Simulation summary

[r2SCAN-D4//ωB97X-D3(BJ)] gaseous Mo(acac), name: (acetylacetonato)molybdenum (remark: the quartet is spin-contaminated, so the true gap may differ much; a ground state's spin is unsure): E_elec(S = 3/2) − E_elec(S = 5/2) = -0.12 eV
[B2GP-PLYP-D3(BJ)//ωB97X-D3(BJ)] gaseous FeOBr, name: bromooxoiron (remark: the quartet is spin-contaminated, so the true gap may differ much): E_elec(S = 3/2) − E_elec(S = 5/2) = 0.71 eV